DFT results

1. sapphire (aluminum oxide), Hf–Cl complex (Hf_Al–Cl_O), ground-state configuration in each charge state: DD-r2SCAN (remark: the pair may not be bound; not checked against measurements) transition level ε(+1/+2) measured from the VBM 7.10 eV, pressure coefficient of the energy separation from the VBM up to the (+2/+1) level 5 meV/GPa, ∂(E_CBM − ε(+2/+1))/∂P 45 meV/GPa
2. monoclinic hafnia (P2_1/c, monoclinic), N–Nb complex (N_i–Nb_Hf), ground-state configuration in each charge state: HSE06 (remark: not checked against measurements) transition level ε(0/+2) measured from the VBM 2.22 eV, pressure coefficient of the energy separation from the VBM up to the (+2/0) level 9 meV/GPa, ∂(E_CBM − ε(+2/0))/∂P -9 meV/GPa
3. rhombohedral molybdenum disulphide, Pt in an interstitial position (Pt_i): r2SCAN+rVV10 with HSE06 band edges (remark: not converged with the cell's size; a lower state may be missing; spin-orbit coupling matters here, and is left out; less sure for a partly filled d or f shell; a charge may not be stable) transition level ε(0/+1) measured from the VBM 0.01 eV, transition level ε(0/+1) measured down from the CBM 1.41 eV
4. wurtzite gallium nitride, Li–Ge complex (Li_Ga–Ge_Ga), M_tot = 1 μ_B at q = 0, M_tot = 0 μ_B at q = -1: HSE06 transition level ε(-1/0) measured from the VBM 0.80 eV, transition level ε(-1/0) measured down from the CBM 2.41 eV
5. cubic ordered In0.25Al0.75As (P-43m, cubic), substitutional Nb on the Al site (Nb_Al), atomically ordered alloy: r2SCAN with HSE06 band edges (remark: less sure for a partly filled d or f shell) transition level ε(0/+1) measured from the VBM 0.81 eV, transition level ε(0/+1) measured down from the CBM 1.34 eV
6. alpha-quartz SiO2 (P3221), vacancy of O next to a vacancy of O, net spin 1 μB at charge +1 and 0 μB at charge 0, in a metastable form at charge +1: r²SCAN (remark: one charge is never the lowest (negative U); this method missed its lab check) transition level ε(0/+1) measured from the VBM 0.84 eV, transition level ε(0/+1) measured down from the CBM 5.76 eV
7. wurtzite aluminum nitride, substitutional Pd on the Al site (Pd_Al), M_tot = 1 μ_B at q = -2, M_tot = 0 μ_B at q = -3: HSE06 transition level ε(-3/-2) measured from the VBM 4.43 eV, transition level ε(-3/-2) measured down from the CBM 1.17 eV
8. cubic ordered Mg0.25Zn0.75Se (P-43m, cubic), P in an interstitial position (P_i), atomically ordered alloy: HSE06 (remark: a lower state may be missing; the guest may have taken a host atom's site; the host's gap may be too narrow; this method missed its lab check) transition level ε(+1/+3) measured from the VBM 0.31 eV, transition level ε(+1/+3) measured down from the CBM 2.33 eV